Calculated properties

am-Ga2O3, O atom (bonded to 3 Ga; 3.80 Å from the defect) at interstitial H (charge -1; as H on metal; nearest metals Ga at 1.5 Å, Ga at 2.6 Å, Ga at 2.6 Å, Ga at 2.7 Å and Ga at 3.4 Å) by LAK on r2SCAN geometries (remark: such values missed their lab check; a learned potential made the glass; usually not the lowest form at this charge) => ¹⁷O quadrupole coupling C_Q (eQV_zz/h) 2.62 MHz
isolated GaN(0001) slab of 6 cation planes built from the P6_3mc wurtzite phase, 2×2 cell, with 2 × (F⁻ added on the positive face and H⁺ added on the negative face) per 35 Å² cell by r2SCAN+rVV10 (remark: not checked against measurements) => expansion (+) or contraction (−) of the 1–2 cation layer spacing relative to bulk (numbering starts at the face the polarization points toward) -0.4 %, expansion (+) or contraction (−) of the 2–3 cation layer spacing relative to bulk (numbering starts at the face the polarization points toward) -0.5 %, expansion (+) or contraction (−) of the 3–4 cation layer spacing relative to bulk (numbering starts at the face the polarization points toward) -0.6 %, expansion (+) or contraction (−) of the 4–5 cation layer spacing relative to bulk (numbering starts at the face the polarization points toward) -0.6 %, expansion (+) or contraction (−) of the 5–6 cation layer spacing relative to bulk (numbering starts at the face the polarization points toward) -0.5 %
a shorted capacitor of polar (Pca21) Hf0.5Zr0.5O2 (001) between Ta-ended TaN(111) electrodes, 8 cation planes thick, ordered alloy, rock-salt TaN strained to fit the film, abrupt single-domain model, polarization counted from cubic fluorite, with 1/2 O added for each outermost cation at its top interface, at the bottom electrode by PBEsol on r2SCAN+rVV10 geometries (remark: the same calculation in r2SCAN+rVV10 missed its lab check; an electrode reconstructed; includes any change in the interface's bonding) => change in electron Schottky barrier height on polarization reversal (P away from minus toward the electrode) -0.70 eV
4H-SiC (P63mc), Si on C's site next to Ti on Si's site, 4H polytype, charge +1, spin 1/2, on the quasi-cubic site of C and the quasi-cubic site of Si, about C3v symmetry, nucleus: Si with 4 C at 1.89 to 1.90 Å, 3.36 Å from the atom with the most spin by DFT-HSE06 (remark: the isotropic part lacks core polarization) => isotropic hyperfine interaction with the ²⁹Si nucleus -15.9 MHz, anisotropic ²⁹Si hyperfine constant b (A∥ = a + 2b) -0.34 MHz
Ru (P63/mmc), Pt on Ru's site at the coherent twin boundary on (10-11) by DFT-r2SCAN (remark: not checked against measurements; the reference site may not be converged) => ΔE_seg (smaller-volume site in the fault plane, negative = segregation favored) -0.007 eV, segregation energy at the lowest-energy site near the fault (negative = bound) -0.054 eV
periclase (MgO), Au(Mg) center, charge +1, spin 1, about Oh symmetry, nucleus: Mg with 6 O at 2.07 to 2.14 Å, 3.02 Å from the atom with the most spin, mean of 12 alike by r2SCAN on HSE06 geometries => magnesium-25 quadrupole coupling constant eQV_zz/h 1.77 MHz, site spin magnetisation (Voronoi-cell integration) -0.003 electrons
amorphous indium zinc oxide with an atomic In:Zn ratio of 2:1, O atom (bonded to 4 In; 2.93 Å from the defect) at an O vacancy (charge +2; the missing O was bonded to 1 In and 3 Zn; nearest metals Zn at 1.8 Å, Zn at 2.0 Å, In at 2.7 Å, Zn at 2.7 Å and In at 3.3 Å) by DFT-r2SCAN (remark: such values missed their lab check; a learned potential made the glass) => ¹⁷O quadrupole coupling C_Q (eQV_zz/h) 1.89 MHz, quadrupolar asymmetry parameter η_Q 0.76
CH4/GaP(110) adsorption system with a bare substrate, coverage 0.80 per nm², intact by r2SCAN+rVV10 => net Bader charge of the adsorbate -0.01 e, vacuum level shift upon adsorption -0.16 eV
HF-assisted water attack on Si(SiH3)3–F (molecular model of halogen-etched silicon) with Si–F bond rupture in aqueous solution, 3 further explicit waters, etchant at 1 mol/L, associative path by PBE0-D3(BJ)/SMD//B3LYP-D4 (remark: this method missed its lab check) => G_rel of the product complex (25 °C, reference: infinitely separated reactants) 28.5 kJ/mol
adsorbed CF3CO on Ir(111) with preadsorbed I at 2.9 atoms/nm², 1.03 nm² cell by RPBE//rev-vdW-DF2 (remark: the same calculation in rev-vdW-DF2 missed its lab check on clean surfaces) => formation energy relative to H2O(g), CH4(g), HF(g) and H2(g) 5.13 eV, weakening of adsorption relative to the clean surface (positive if weaker) 0.16 eV
hydroxylated monoclinic ZrO2(-111), with 4.5 bridging OH per nm², those unreacted O-H bonds that were held in place (3 per cell) around the step O-HfCl3* + H2O → O-HfCl2(OH)* + HCl (earlier: HfCl4 binds at O-H and loses Cl as HCl), 1.3 nm² cell by finite-field PBEsol (remark: not checked against measurements; each bond is taken as a local mode) => ΣI_IR of their stretches (before the step, E ∥ surface normal) 38 km/mol
single-layer H-MoTe2 atop polar single-layer CuBiP2S6, √3×√3 on 1×1 cells, rotated by 30°, the polar layer strained to fit, the polar layer's dipole away from H-MoTe2, which lies on its side without the Cu by HSE06 on r2SCAN+rVV10 geometries (remark: not checked against measurements) => VBM vs. top-side vacuum level at Γ (supercell, folded BZ) -5.217 eV, fraction of the VBM state localized on layer 1 from the bottom 0.00 %, fraction of the VBM state localized on layer 2 from the bottom 100 %, conduction band minimum relative to the vacuum above (at K in the supercell's folded zone) -3.803 eV, CBM weight on layer 1 from the bottom 90 %, CBM weight on layer 2 from the bottom 10 %
wurtzite AlN with In on 16.7% of the cation sites and La on 16.7% of the cation sites, stress-free, one quasi-random Al32In8La8N48 cell, lowest unconstrained path found for polarization reversal in 48 formula units by DFT-r2SCAN (remark: not checked against measurements) => polarization switching barrier 39.1 meV per formula unit
cubic Y2O3, Ca(Y) center, charge 0, spin 1/2, on the Y site with 6 O at a mean 2.28 Å, about C1 symmetry, nucleus: O with 3 Y at 2.30 to 2.53 Å and 1 Ca at 2.52 Å, with the most spin by r2SCAN on HSE06 geometries (remark: a lower, rearranged state exists) => electric quadrupole interaction constant eQV_zz/h of O-17 -11.8 MHz, site spin magnetisation (Voronoi-cell integration) 0.638 electrons
chlorinated monoclinic HfO2(-111) bearing Cl at 2.3 terminal and 6.9 bridging sites per nm², O atom (bonded to H and C, and to Hf of the surface; donating an H bond to Cl) of intact adsorbed MeOH, coverage 0.76 per nm² by r2SCAN ΔSCF on r2SCAN+rVV10 geometries (remark: not checked against measurements) => ΔBE(O 1s) vs. O bonded to H and C in MeOH(g) -0.17 eV, initial-state part of the O 1s shift (relative to O bonded to H and C in gaseous MeOH) 2.07 eV, final-state (screening) part of the O 1s shift (relative to O bonded to H and C in gaseous MeOH) -2.24 eV
Cd-doped cubic BN (F-43m) with 3.12% of the B sites substituted (2.7×10²¹ cm⁻³), periodic array of neutral dopants, at the undoped r2SCAN lattice, no spin-orbit coupling by LAK on r2SCAN geometries (remark: not checked against measurements; the valence band edge is ill-defined) => theoretical second-lowest minority-spin impurity band in the forbidden gap, mean energy relative to the valence band edge 0.83 eV, theoretical energy of the bottom of the second-lowest minority-spin in-gap impurity band above the valence-band maximum 0.74 eV, theoretical second-lowest minority-spin in-gap impurity band, top above E_VBM 0.96 eV, occupation of the second-lowest minority-spin in-gap impurity band 51 %, fraction on Cd of the second-lowest minority-spin impurity band in the band gap 21 %, percentage of the second-lowest-energy minority-spin dopant-induced gap band residing on atoms next to cadmium 43 %
diamond cubic Si (Fd-3m), Sb on Si's site next to interstitial Si, net spin 0 μB at charge +1 and 1 μB at charge 0, in a metastable form at charge +1 by DFT-HSE06 (remark: it has rearranged away from the named sites; such values missed their lab check) => reorganisation energy λ for q = +1, starting at the q = 0 equilibrium geometry 0.04 eV, Huang–Rhys factor for lattice relaxation after the charge-state change 0 → +1, evaluated in charge state +1 2.7, effective phonon frequency ħΩ for charge state +1 in the +1/0 configuration coordinate diagram 14 meV, reorganisation energy λ for q = 0, starting at the q = +1 equilibrium geometry 0.04 eV, Huang–Rhys factor for lattice relaxation after the charge-state change +1 → 0, evaluated in charge state 0 2.8, effective phonon frequency ħΩ for charge state 0 in the +1/0 configuration coordinate diagram 14 meV
CuAu-type InGaAs2, Be(Ga)–S(As) pair, In and Ga in alternate (001) planes (the real alloy is mostly random), charge 0, atom: In with 3 As at 2.61 to 2.63 Å and 1 S at 2.64 Å, 2.6 Å from the defect by HSE06 ΔSCF on r2SCAN geometries (remark: such values missed their lab check, which had only other elements; one k-point can split like atoms by about 0.3 eV) => ΔBE(In 3d) vs. defect-free bulk 0.38 eV
amorphous gallium zinc oxide with an atomic Ga:Zn ratio of 5:1, O atom (bonded to 3 Ga; 2.55 Å from the defect) at interstitial H (charge -1; as H on metal; nearest metals Ga at 1.7 Å, Ga at 1.8 Å, Ga at 2.8 Å, Ga at 3.0 Å and Ga at 3.6 Å) by DFT-r2SCAN (remark: not checked against measurements; a learned potential made the glass; usually not the lowest form at this charge; includes a lasting rearrangement of the glass; without the cell's charged background, about 0.2 eV higher per unit of positive charge; with the core hole its sign may differ) => O 1s binding energy shift in the initial-state approximation, relative to the O mean in the pristine film -0.75 eV, change in the atom's initial-state O 1s binding energy on introducing the defect -0.14 eV
a-HfO2/a-SiO2 stack, added O atom (bonded to 1 O at 1.44 Å, 1 Si at 1.74 Å and 1 Hf at 2.18 Å; 0.3 Å into the amorphous HfO2 from the interface) at interstitial O (charge 0; 0.3 Å into the amorphous HfO2 from the interface) in a stack by PBEsol ΔSCF on HSE06 geometries (remark: atoms' shifts narrowly missed their lab check; one small model of the interface; a lower structure may be missing; a final state kept from drawing electrons into an empty level) => oxygen 1s binding energy minus its average over the interior of the amorphous HfO2 lacking the defect 3.13 eV, oxygen 1s chemical shift excluding final-state screening, referred to the average photoemission line inside the amorphous HfO2 film without the defect 2.64 eV, core-hole screening part of the oxygen 1s XPS peak shift from the mean position inside the defect-free amorphous HfO2 layer 0.49 eV
Al4Ca (I4/mmm), rearranged defect that started as N on the Al site, begun on the 4d Al site by LAK + defect scattering theory (remark: not checked against measurements; a host atom left its site as it relaxed) => average residual resistivity per at.% over crystal directions, dilute limit 46.9 μΩ cm per at.%
SiHBr3* → SiBr3* + H* on the Si-terminated Mo5Si3(110) surface by optB88-vdW//rev-vdW-DF2 (remark: the same calculation in rev-vdW-DF2 missed its lab check; the saddle is mainly another motion than the bond's breaking) => activation barrier relative to the adsorbed reactant 0.10 eV, E_TS − E(gas-phase reactant) -0.53 eV
HfZrO4 (Pc), Ga(Hf)–N(O) pair, polar orthorhombic phase, Hf and Zr in alternate (001) planes, charge +3, spin 1/2, on the O site with 1 Hf and 2 Zr at a mean 2.11 Å, about C1 symmetry, nucleus: O with 1 N at 1.35 Å, 1 Hf at 2.16 Å and 1 Zr at 2.36 Å, 1.35 Å from the atom with the most spin by DFT-HSE06 => isotropic hyperfine interaction with the oxygen-17 nucleus -9.76 MHz, ¹⁷O dipolar hyperfine coupling T (A∥ = a_iso + 2T) -21.3 MHz, electric quadrupole interaction constant eQV_zz/h of O-17 -13.0 MHz, electric field gradient asymmetry parameter 0.54, site spin magnetisation (Voronoi-cell integration) 0.111 electrons, atomic s spin population ρ_s (PAW sphere) 0.002 electrons
SrTiO3 in non-crystalline form, reaction Ti-O + HCl → Ti-Cl + H-O of one molecule with one Ti-O bond, at one 2.12 Å bond picked as typical, with the attacked Ti bonded to 5 O, and the leaving O to 2 Ti and 2 Sr at angles of 97°, 100° and 134° to the bond by r2SCAN+rVV10 (remark: this method missed its lab check on reaction energies; a learned potential made the glass; other bonds change too; the search is unsure in glasses with a metal; the molecule falls apart with no barrier) => change in Gibbs free energy on reaction at 1 bar per gaseous species and 25 °C 0.37 eV, change in Gibbs free energy on reaction at 1 bar per gaseous species and 400 °C 0.98 eV, change in Gibbs free energy on reaction at 1 bar per gaseous species and 900 °C 1.76 eV
(101) face of α-cristobalite SiO2 carrying 4.9 NH2 per nm², etch step (*O)3SiF + HF(g) + HF(g) → (*O)2SiF2 + *OH + HF(g) (HF breaking the Si-O back bond, with a second HF as the proton's relay), 1.63 nm² cell by transition-state theory on HSE06-D3(BJ)//r2SCAN+rVV10 with a CCSD(T) cluster correction (remark: r2SCAN+rVV10 missed its lab check on barriers; the surface is metastable, as it has a lower form) => log10 of the rate constant in s⁻¹ for reaction from the adsorbed state at 25 °C -13.2, log10 of the rate constant in s⁻¹ for reaction from the adsorbed state at 250 °C -2.5, log10 of the rate constant in s⁻¹ for reaction from the adsorbed state at 600 °C 3.2
tungstenite (WS2) (P63/mmc), V(S) center, net spin 0 μB at charge 0 and 1 μB at charge -1 by r2SCAN + one-dimensional multiphonon theory with HSE06 coupling (remark: from an extrapolated curve; other routes probably dominate; such values missed their lab check badly, and real capture can be far faster) => direct NMP electron capture cross section, 300 K, charge state 0 1.3e-15 cm²
gaseous fluorotrimethylsilane (SiMe3F), F atom (bonded to Si), isolated molecule by all-electron r2SCAN ΔSCF on r2SCAN+rVV10 geometries => F 1s binding energy shift relative to F bonded to H in gas-phase HF -2.43 eV
IrAl (Pm-3m), interstitial Br (Br(i)) diffusion, under 1 bar of Br2, as if the solution stayed dilute and no compound formed by r2SCAN + harmonic transition-state theory (remark: not checked against measurements; the real crystal is probably full of vacancies, unlike this ideal one; the small cell strains the interstitial, raising its energy; the small cell strains the saddle, raising its energy) => base-10 logarithm of the permeability in atoms per meter per second at 100 °C -147.5, base-10 logarithm of the permeability in atoms per meter per second at 400 °C -74.1, base-10 logarithm of the permeability in atoms per meter per second at 800 °C -39.9
the aqueous cleavage of the Si-N bond of Si(NHSiH3)2F-NHSiH3 (a cluster model of silicon nitride) by HF with H3O⁺, 3 further explicit waters, etchant at 1 mol/L, its parts already together, associative path by r2SCAN-D4/SMD//B3LYP-D4 (remark: this method missed its lab check; in ωB97M-V/SMD it lies below a neighboring minimum, so is no barrier from that side) => relative free energy of the second transition structure (H transfer) at 25 °C, with the sum of the isolated reactants set to zero -17.5 kJ/mol
pristine anatase TiO2(101), ordered monolayer of the carboxylic acid C12H22O2 (R-COOH → RCOO* + H*, R = undec-10-enyl, H* on a surface anion), 2.58 molecules per nm², 1 per cell by BEEF-vdW on rev-vdW-DF2 geometries (remark: not checked against measurements) => energy change per molecule on reaction of the gas with the uncoated surface (negative if energy is released) -1.52 eV
amorphous In-Ga-Zn oxide (In:Ga:Zn = 4:1:1), In atom (bonded to 4 O and 1 H; to 5 O without the defect; 2.04 Å from the defect) at an O vacancy holding two H (charge 0; as two H on metals; the missing O was bonded to 4 In; nearest metals In at 2.1 Å, In at 2.2 Å, In at 2.3 Å, In at 2.4 Å and Ga at 3.2 Å) by LAK on r2SCAN geometries (remark: such values missed their lab check, which had only other elements; a learned potential made the glass; the sign means little, as η is near 1) => ¹¹⁵In C_Q 133 MHz
amorphous In-Ga-Zn oxide (In:Ga:Zn = 1:1:2), O atom (bonded to 1 In, 1 Ga and 2 Zn; 2.74 Å from the defect) at an O vacancy holding one H (charge -1; as H on metal; the missing O was bonded to 2 In and 2 Zn; nearest metals Zn at 1.7 Å, Zn at 2.0 Å, In at 2.1 Å, In at 2.1 Å and In at 3.1 Å) by DFT-r2SCAN (remark: such values missed their lab check; a learned potential made the glass; it may ionize in a larger cell; metals trap two of the electrons, and in HSE06 such forms are almost never as stable as charge +1) => ¹⁷O quadrupole coupling C_Q (eQV_zz/h) -3.55 MHz, quadrupolar asymmetry parameter η_Q 0.56